Simulation summary

* L-antimony(III) oxide fluoride, neutral H(i), 24-atom cell, from the pure elements: DFT (r2SCAN) (remark: doubtful: it includes the strain energy of another functional's geometry) formation enthalpy 1.60 eV
* orthorhombic NaGe3P3 (Pmc2_1), neutral V(P) (site 3 of 3), 28-atom cell, from the pure elements: PET-OMat-S (machine-learned potential) (remark: doubtful: the cell, or its vacuum, may be too small for this result) formation enthalpy 1.55 eV
* hexagonal trisodium bismuthide (P6_3/mmc), neutral Bi(i), 24-atom cell, Bi-rich: DFT (r2SCAN) (remark: doubtful: the cell, or its vacuum, may be too small for this result) formation enthalpy 0.61 eV
* tetragonal TaTiCN (P4/mmm), neutral C(N), 32-atom cell, from the pure elements: AM05 (remark: doubtful: it includes the strain energy of another functional's geometry) formation enthalpy 1.32 eV
* Pu2C3-type dilanthanum tricarbide, neutral V(La), 40-atom cell, La-rich: PET-OMat-S (machine-learned potential) formation enthalpy 2.15 eV
* tetragonal Sc3InAl2N6 (P4mm), neutral N(i), 48-atom cell, from the pure elements: DFT-LDA (remark: doubtful: it includes the strain energy of another functional's geometry) formation enthalpy 4.37 eV
* monoclinic ordered Hf0.5Zr0.5O2 (Pc), neutral Li(i), 24-atom cell, from the pure elements: MACE-MPA-0+D3(BJ) (machine-learned potential) formation enthalpy -0.09 eV
* tetragonal SrAuSi3 (I4mm), neutral V(Si) (5-fold site), under +0.75% of biaxial strain in the (001) plane (on the ordered crystal's own axes), 25-atom cell, from the pure elements: PET-OMat-S (machine-learned potential) formation enthalpy 1.21 eV
* orthorhombic W2TiVO8 (Immm), neutral vanadium antisite on the W site, 36-atom cell, from the pure elements: DFT (r2SCAN) (remark: not the ground state; doubtful: it includes the strain energy of another functional's geometry) formation enthalpy -1.58 eV
* orthorhombic Nb2W3 (Fmmm), neutral V(W) (8-fold site), 35-atom cell, Nb-rich: MACE-MPA-0 (machine-learned potential) formation enthalpy 3.65 eV
* rhombohedral ordered MgS0.5Se0.5 (R-3m), neutral Mg(i), 28-atom cell, from the pure elements: DFT (PBE) formation enthalpy 4.04 eV
* dhcp aluminium, neutral V(Al) (site 2 of 2), 48-atom cell, from the pure elements: DFT (PBE) (remark: doubtful) formation enthalpy 0.77 eV
* InAlN2 (R3m), neutral In interstitial, 28-atom cell, from the pure elements: PET-OMat-S (machine-learned potential) formation enthalpy 6.44 eV
* LaTi3Si4 (Pm), neutral Si vacancy (site 2 of 4), 32-atom cell, from the pure elements: PET-OMat-S (machine-learned potential) formation enthalpy 0.96 eV
* InGaSeTe, neutral V(In) in a sheet, 36-atom cell, from the pure elements: DFT (PBE) (remark: doubtful: it includes the strain energy of another functional's geometry) formation enthalpy 1.85 eV
* tetragonal Ti6InAlC2 (P4/mmm), neutral V(Ti) (site 3 of 3), 30-atom cell, from the pure elements: DFT-LDA (remark: doubtful: it includes the strain energy of another functional's geometry) formation enthalpy 3.51 eV
* Co4GeSi3 (R3), neutral Si-on-Ge antisite, 32-atom cell, from the pure elements: DFT (PBEsol) formation enthalpy -0.94 eV
* trigonal TiTaWN3 (P3m1), neutral V(N) (next to 3 Ti and 3 W), 24-atom cell, from the pure elements: DFT (r2SCAN) formation enthalpy 3.98 eV
* α-trimagnesium diantimonide, neutral Li(i), 45-atom cell, Mg-rich: DFT (PBE) (remark: doubtful: it includes the strain energy of another functional's geometry) formation enthalpy 0.10 eV
* SnSiGe2 (P1), neutral Sn vacancy (site 3 of 3), 24-atom cell, from the pure elements: LAK (remark: doubtful: it includes the strain energy of another functional's geometry) formation enthalpy 2.61 eV
* trigonal TaMoSe3Te (P3m1), neutral Mo(Se) (site 2 of 3), 24-atom cell, from the pure elements: rev-vdW-DF2 formation enthalpy 3.51 eV
* rhombohedral TiNbRu4Al2 (R-3m), neutral C(i), 32-atom cell, from the pure elements: DFT (r2SCAN) (remark: doubtful: it includes the strain energy of another functional's geometry) formation enthalpy 1.05 eV
* monoclinic ordered Ge2.5Sn0.5N4 (Pm), neutral V(Ge) (site 1 of 5), 28-atom cell, from the pure elements: AM05 (remark: doubtful: it includes the strain energy of another functional's geometry) formation enthalpy 8.40 eV
* rhombohedral ordered Ga0.6In0.4Sb (R3m), neutral V(Sb) (site 1 of 5), 30-atom cell, from the pure elements: DFT (PBEsol) formation enthalpy 1.79 eV
* orthorhombic ordered Ge0.375Si0.625 (Amm2), neutral H(i), 32-atom cell, Si-rich: DFT-LDA formation enthalpy 1.24 eV
* MgSn3Zn2O6 (Pm), neutral Sn vacancy (site 3 of 3), 24-atom cell, from the pure elements: PBE+D3(BJ) formation enthalpy 1.94 eV
* Ti2HfCN2 (Imm2), neutral Hf vacancy, 30-atom cell, from the pure elements: PET-OMat-S (machine-learned potential) formation enthalpy 4.60 eV
* cubic ordered Ga0.25Sc0.75N (P-43m), neutral V(Sc), 32-atom cell, from the pure elements: DFT (r2SCAN) (remark: doubtful: it includes the strain energy of another functional's geometry) formation enthalpy 9.47 eV
* tetragonal strontium hydride bromide (P4/nmm), neutral V(H), 24-atom cell, from the pure elements: AM05 (remark: doubtful: it includes the strain energy of another functional's geometry) formation enthalpy 1.78 eV
* orthorhombic ordered Sn0.25Ge0.125Si0.625 (Amm2), neutral V(Sn) (next to 4 Si), 32-atom cell, from the pure elements: DFT (PBEsol) (remark: doubtful: the cell, or its vacuum, may be too small for this result) formation enthalpy 2.48 eV
* trigonal MgZn3S2Se2 (P3m1), neutral Zn(Mg), 32-atom cell, from the pure elements: DFT (PBEsol) formation enthalpy 1.20 eV
* monoclinic ordered Sn0.2Ge0.8 (Cm), neutral V(Ge) (site 5 of 5), 30-atom cell, Ge-rich: DFT (r2SCAN) (remark: doubtful: it includes the strain energy of another functional's geometry) formation enthalpy 2.66 eV